{"compound": "Ca4PdIn(001)", "space_group": "C2/c", "system": "film thickness 5.6 Å", "method": "MACE-MPA-0 (machine-learned potential)", "E_surf [J m⁻²]": 0.48}
{"compound": "SrPtAl2Si", "space_group": "I4mm", "system": "neutral Sr interstitial, 25-atom cell", "method": "r2SCAN meta-GGA", "maximum host-atom displacement Δr_max [Å]": 0.849}
{"compound": "Sr2TaNb4O9", "space_group": "P4/mmm", "method": "GGA-PBEsol", "DOS within ~0.4 eV of E_F [states/eV per atom]": 0.212}
{"compound": "InSnBi(11-20)", "space_group": "P3m1", "system": "film thickness 3.4 Å", "method": "TM", "remark": "doubtful: it includes the strain energy of another functional's geometry", "E_surf [J m⁻²]": 0.56}
{"compound": "Li4ZrTiO6", "space_group": "C2", "method": "rigid-ion Morse (force field)", "mean atomic volume [Å^3/atom]": 9.5}
{"compound": "PdTe2", "space_group": "P-3m1", "system": "Ni substituting for Pd, 1 in 9", "method": "HISS", "DOS within ~0.4 eV of E_F [states/eV per atom]": 0.337}
{"compound": "cubic potassium hexafluorogermanate", "method": "PBEsol+D3(BJ)", "theoretical VBM–CBM gap [eV]": 6.33}
{"compound": "Ti2PdN", "space_group": "R-3m", "method": "rev-vdW-DF2", "remark": "doubtful: the average over energy may be far from the value at the Fermi level itself, and can even change the other way", "DOS within ~0.4 eV of E_F [states/eV per atom]": 0.677}